Simulation summary

tetragonal RuTiY2Si2 (No. 115) by r²SCAN → reflectance trough wavelength 520 nm, R at the reflectance dip 42 %
monoclinic ScYCa2Te4 (No. 10) by r2SCAN+rVV10 → reflectance trough wavelength 640 nm, R at the reflectance dip 12 %
Ca3Zn2In3 (Cmcm) by r²SCAN → reflectance trough wavelength 420 nm, R at the reflectance dip 48 %
orthorhombic Pd6ScLi5 (No. 65) by r²SCAN → reflectance trough wavelength 650 nm, R at the reflectance dip 59 %
LuNi2O4 (Fd-3m) by r2SCAN+U → reflectance trough wavelength 490 nm, R at the reflectance dip 4 %
monoclinic NbTa10 (No. 12) by r²SCAN → reflectance trough wavelength 550 nm, R at the reflectance dip 35 %
hexagonal Zn3AgCuLa (No. 187) by r²SCAN → reflectance trough wavelength 600 nm, R at the reflectance dip 56 %
tetragonal Ca4Sr2Sb3F2 (No. 139) by r2SCAN+rVV10 → reflectance trough wavelength 420 nm, R at the reflectance dip 30 %
tetragonal Bi4PtRh3Sr2 (No. 115) by r2SCAN+rVV10 → reflectance trough wavelength 420 nm, R at the reflectance dip 31 %
tetragonal CoLi4H6 (No. 128) by r²SCAN → reflectance trough wavelength 530 nm, R at the reflectance dip 1 %
ZrTi2C3 (P-3m1) by r²SCAN → reflectance trough wavelength 440 nm, R at the reflectance dip 43 %
Sc4Bi2SbAs (P2/m) by r2SCAN+rVV10 → reflectance trough wavelength 630 nm, R at the reflectance dip 41 %
Rb3Ag2CdCl9 (P-3m1) by r2SCAN+rVV10 → reflectance trough wavelength 460 nm, R at the reflectance dip 1 %
tetragonal Al4Zn3Ca (No. 123) by r²SCAN → reflectance trough wavelength 700 nm, R at the reflectance dip 46 %
tetragonal Nb5TaHf2 (No. 139) by r²SCAN → reflectance trough wavelength 520 nm, R at the reflectance dip 44 %
tetragonal Ru2LaSiP (No. 107) by r²SCAN → reflectance trough wavelength 690 nm, R at the reflectance dip 41 %
tetragonal Rh6NbHf (No. 123) by r²SCAN → reflectance trough wavelength 450 nm, R at the reflectance dip 57 %
rhombohedral Cu9S5 by r²SCAN → reflectance trough wavelength 440 nm, R at the reflectance dip 27 %
tetragonal SnMg2Y (No. 123) by r²SCAN → reflectance trough wavelength 690 nm, R at the reflectance dip 50 %
tetragonal IrTiBa (No. 129) by r²SCAN → reflectance trough wavelength 410 nm, R at the reflectance dip 31 %
trigonal Al2NbTi3C2 (No. 156) by r²SCAN → reflectance trough wavelength 560 nm, R at the reflectance dip 42 %
Sc3Hf5As8 (R-3m) by r²SCAN → reflectance trough wavelength 690 nm, R at the reflectance dip 32 %
La2Pd4Al3Sn (P-4m2) by r²SCAN → reflectance trough wavelength 400 nm, R at the reflectance dip 30 %
tetragonal Au2V3 (No. 139) by r²SCAN → reflectance trough wavelength 660 nm, R at the reflectance dip 57 %